compound & case & theory & remark & result \\
\hline
α-cristobalite SiO2 cut along the (101) plane and hydroxylated to 4.9 Q³ Si–OH groups per nm² & etch step (*O)2Si(OH)2 + H2O(g) + NH3(g) → (*O)Si(OH)3 + *OH + NH3(g) (H2O breaking the Si-O back bond, with NH3 as the proton's relay; once the site has reacted with 1 H2O), 1.63 nm² cell & r2SCAN+rVV10 & the saddle covers only a later part of the step & Si-O distance at the transition state (a bond that the reaction forms) 1.67 Å; N-H distance at the transition state (a bond that the reaction forms) 1.02 Å; O-H distance at the transition state (a bond that the reaction forms) 1.39 Å; oxygen–hydrogen separation in the transition state for the bond that breaks 3.48 angstrom; nitrogen–hydrogen separation in the transition state for the bond that breaks 1.15 angstrom; silicon–oxygen separation in the transition state for the bond that breaks 2.19 angstrom \\
isolated neutral Mg–Al diatomic system & lowest electronic state found, relative to the separate atoms & scalar-relativistic MP2 & not checked against measurements & interatomic potential at 2.4 Å 0.129 eV; interatomic potential at 2.6 Å -0.170 eV \\